Within PBE0-D3(BJ)//ωB97X-D3(BJ), the gas-phase dissociation guan → (CH3)2NCNCH(CH3)2 + NiPr (parent molecule: the neutral radical of the N,N'-diisopropyl-2-dimethylamidoguanidinato ligand) (remark: not checked against measurements) is found to have a bond dissociation energy at 0 K of 3.23 eV.
Within B2GP-PLYP-D3(BJ)//ωB97X-D3(BJ), the gas-phase dissociation SnF(dmamp) → Sn(dmamp) + F (dmamp: 1-dimethylamino-2-methyl-2-propoxo) (remark: not checked against measurements) is found to have a bond dissociation energy at 0 K of 5.47 eV.
Within ωB97M-V//ωB97X-D3(BJ), the gas-phase dissociation FeCp(SiH3)(CO) → Fe(SiH3)(CO) + Cp (remark: not checked against measurements) is found to have a bond dissociation energy at 0 K of 3.13 eV.
the unimolecular decomposition of SiCl2(AsH3)(g) to SiCl(AsH3)(g) and Cl(g) was studied in B2GP-PLYP-D3(BJ)//ωB97X-D3(BJ) (remark: not checked against measurements), where its bond dissociation energy at 0 K equals 4.17 eV.
the gas-phase dissociation NiCl2(SMe2) → NiCl(SMe2) + Cl was studied in ωB97M-V//ωB97X-D3(BJ) (remark: not checked against measurements), where its bond dissociation energy at 0 K equals 3.16 eV.
Within PBE0-D3(BJ)//ωB97X-D3(BJ), the gas-phase dissociation Se(OH)(OiPr) → Se(OiPr) + OH (remark: not checked against measurements) is found to have a bond dissociation energy at 0 K of 2.77 eV.
the gas-phase dissociation CrOCl3 → CrOCl2 + Cl was studied in ωB97M-V//ωB97X-D3(BJ) (remark: not checked against measurements; unsure, as CCSD(T) disagrees), where its bond dissociation energy at 0 K equals 1.99 eV.
Within PBE0-D3(BJ)//ωB97X-D3(BJ), the gas-phase dissociation HfCl3(OMe) → HfCl3 + OCH3 (remark: not checked against measurements) is found to have a bond dissociation energy at 0 K of 5.18 eV.
the gas-phase dissociation InMe2(nPr) → InMe2 + nPr was studied in PBE0-D3(BJ)//ωB97X-D3(BJ) (remark: not checked against measurements), where its bond dissociation energy at 0 K equals 2.40 eV.
Within PBE0-D3(BJ)//ωB97X-D3(BJ), vapor-phase IrH(CO)3 splitting into neutral IrH(CO)2 and CO fragments (remark: not checked against measurements) is found to have a bond dissociation energy at 0 K of 2.12 eV.
the unimolecular decomposition of AlH(NH3)(g) to Al(NH3)(g) and H(g) was studied in PBE0-D3(BJ)//ωB97X-D3(BJ) (remark: not checked against measurements; a structure keeps a stray imaginary mode), where its bond dissociation energy at 0 K equals 2.89 eV.
the gas-phase dissociation AlMe(nBu) → Al(nBu) + CH3 was studied in PBE0-D3(BJ)//ωB97X-D3(BJ) (remark: not checked against measurements), where its bond dissociation energy at 0 K equals 2.04 eV.
the gas-phase dissociation MoCl2(OMe) → MoCl2 + OCH3 was studied in CCSD(T)//ωB97X-D3(BJ) (remark: not checked against measurements), where its bond dissociation energy at 0 K equals 3.94 eV.
the gas-phase dissociation Zr(NMe2)2(OH) → Zr(NMe2)2 + OH was studied in PBE0-D3(BJ)//ωB97X-D3(BJ) (remark: not checked against measurements; a ground state's spin is unsure), where its bond dissociation energy at 0 K equals 5.50 eV.
Within B2GP-PLYP-D3(BJ)//ωB97X-D3(BJ), the gas-phase dissociation GaBr3(thf) → GaBr2(thf) + Br (thf: tetrahydrofuran) (remark: not checked against measurements) is found to have a bond dissociation energy at 0 K of 3.88 eV.
the gas-phase dissociation PbBr → Pb + Br was studied in CCSD(T)//ωB97X-D3(BJ) (remark: not checked against measurements; an atom's spin-orbit lowering may be too small), where its bond dissociation energy at 0 K equals 2.76 eV.
the gas-phase dissociation InMe2(OH2) → InMe(OH2) + CH3 was studied in B2GP-PLYP-D3(BJ)//ωB97X-D3(BJ) (remark: not checked against measurements), where its bond dissociation energy at 0 K equals 1.05 eV.
Within PBE0-D3(BJ)//ωB97X-D3(BJ), the gas-phase dissociation La(OMe)2 → La(OMe) + OCH3 (remark: not checked against measurements) is found to have a bond dissociation energy at 0 K of 4.54 eV.
the gas-phase dissociation AlCl2(NSi2H6) → AlCl(NSi2H6) + Cl was studied in CCSD(T)//ωB97X-D3(BJ) (remark: not checked against measurements), where its bond dissociation energy at 0 K equals 5.04 eV.
the gas-phase dissociation FeCp(SiH3)(CO) → FeCp(CO) + SiH3 was studied in ωB97M-V//ωB97X-D3(BJ) (remark: not checked against measurements), where its bond dissociation energy at 0 K equals 2.03 eV.
Within CCSD(T)//ωB97X-D3(BJ), the gas-phase dissociation SbH2(iPr) → SbH(iPr) + H (remark: not checked against measurements) is found to have a bond dissociation energy at 0 K of 2.79 eV.
the gas-phase dissociation SeCl(OiPr) → Se(OiPr) + Cl was studied in ωB97M-V//ωB97X-D3(BJ) (remark: not checked against measurements), where its bond dissociation energy at 0 K equals 2.62 eV.
the gas-phase dissociation WCl5(OMe2) → WCl5 + Me2O was studied in B2GP-PLYP-D3(BJ)//ωB97X-D3(BJ) (remark: not checked against measurements), where its bond dissociation energy at 0 K equals 0.90 eV.
the gas-phase dissociation Sc(vinyl)Cl2 → ScCl2 + C2H3 was studied in PBE0-D3(BJ)//ωB97X-D3(BJ) (remark: not checked against measurements), where its bond dissociation energy at 0 K equals 3.52 eV.
the gas-phase dissociation Si(CH2SiMe3)F3 → SiF3 + CH2SiMe3 was studied in PBE0-D3(BJ)//ωB97X-D3(BJ) (remark: not checked against measurements), where its bond dissociation energy at 0 K equals 4.28 eV.
Within B2GP-PLYP-D3(BJ)//ωB97X-D3(BJ), the separation of gas-phase Ga(NCO) into neutral Ga and NCO fragments (remark: not checked against measurements) is found to have a bond dissociation energy at 0 K of 4.78 eV.
Within r²SCAN-D4//ωB97X-D3(BJ), the gas-phase dissociation C2N2 → CN + CN (parent molecule: cyanogen) (remark: not checked against measurements) is found to have a bond dissociation energy at 0 K of 5.95 eV.
Within CCSD(T)//ωB97X-D3(BJ), the gas-phase dissociation SnCl2(NCMe) → SnCl(NCMe) + Cl (NCMe: acetonitrile) (remark: not checked against measurements) is found to have a bond dissociation energy at 0 K of 4.05 eV.
the unimolecular decomposition of MoF3Cl2(g) to MoF2Cl2(g) and F(g) was studied in B2GP-PLYP-D3(BJ)//ωB97X-D3(BJ) (remark: not checked against measurements), where its bond dissociation energy at 0 K equals 3.72 eV.
the gas-phase dissociation InBr3(OMe2) → InBr3 + Me2O was studied in r²SCAN-D4//ωB97X-D3(BJ) (remark: not checked against measurements), where its bond dissociation energy at 0 K equals 0.93 eV.
the reaction AlBr(g) → Al(g) + Br(g) was studied in B2GP-PLYP-D3(BJ)//ωB97X-D3(BJ) (remark: not checked against measurements), where its bond dissociation energy at 0 K equals 4.48 eV.
the gas-phase dissociation Rh(acac)(CO) → Rh(CO) + acac (acac: acetylacetonato) was studied in r²SCAN-D4//ωB97X-D3(BJ) (remark: not checked against measurements), where its bond dissociation energy at 0 K equals 3.69 eV.